Computed values

According to DFT-r2SCAN, Y4Se3 in R-3m has a density of states within about 0.2 eV of the Fermi level of 0.553 states/eV per atom, a shear modulus (Hill average) of 38.25 GPa, a Young's modulus (Hill average) of 97.27 GPa, an elastic constant C11 of 124.0 GPa, an elastic constant C12 of 30.60 GPa and an elastic constant C13 of 54.49 GPa.
According to revTPSS, MnFe2Pt in Pmm2 ([010] axis strained uniaxially by -3%) has a density of states within about 0.2 eV of the Fermi level of 0.798 states/eV per atom, a spin polarisation near the Fermi level of -31.38 % and a largest spin moment on one atom of 3.380 μB.
According to vdW-DF-C09, HfTiGe2 in Cmmm ([010] axis strained uniaxially by +3%) has a density of states within about 0.2 eV of the Fermi level of 0.463 states/eV per atom, an energy relative to the unstrained cell of 5.058 meV/atom and a uniaxial stress, positive in tension of 2.913 GPa.
According to DFT-PBEsol, Co6TaGeSi in P-6 (no spin) has a density of states within about 0.2 eV of the Fermi level of 1.248 states/eV per atom and an energy relative to the ferromagnetic start of 5.33 meV per Co atom.
At the BLYP level, GaAl2 in P-3m1 (+1.2% biaxial strain in the (0001) plane) shows a density of states within about 0.2 eV of the Fermi level of 0.399 states/eV per atom, a mean Fermi velocity of 13.35 10⁵ m/s, an energy relative to the unstrained cell of 1.106 meV/atom and a mean in-plane stress, positive in tension of 0.316 GPa.
At the rSCAN level, hcp palladium shows a density of states within about 0.2 eV of the Fermi level of 2.319 states/eV per atom and a mean Fermi velocity of 2.240 10⁵ m/s.
According to DFT-PBE, BaHfSiCl in R3m has a density of states within about 0.2 eV of the Fermi level of 0.537 states/eV per atom and a mean Fermi velocity of 3.974 10⁵ m/s.
At the DFT-PBE level, LiAgF3 in R3c shows a density of states within about 0.2 eV of the Fermi level of 0.501 states/eV per atom.
At the PW91 level, MoMn in Cmmm ([100] axis strained uniaxially by +1%) shows a density of states within about 0.2 eV of the Fermi level of 0.973 states/eV per atom, a mean Fermi velocity of 4.377 10⁵ m/s, a spin polarisation near the Fermi level of 37.35 % and a largest spin moment on one atom of 1.565 μB.
At the DFT (LDA) level, NbTi3C4 in Pmmm (+2.4% biaxial strain in the (001) plane, other dimensions held) (remark: doubtful: the k-mesh, or the interpolation on it, may be too coarse) shows a density of states within about 0.2 eV of the Fermi level of 0.261 states/eV per atom.
According to DFT (LDA), In2O (indium suboxide) in Pn-3m (at a pressure of 2 GPa) has a density of states within about 0.2 eV of the Fermi level of 0.480 states/eV per atom.
According to DFT-PBEsol, RuIrO4 in Cmmm (biaxial ε∥ = -1.6%, (010) plane) has a density of states within about 0.2 eV of the Fermi level of 0.455 states/eV per atom, an energy relative to the unstrained cell of 12.96 meV/atom and a mean in-plane stress, positive in tension of -12.54 GPa.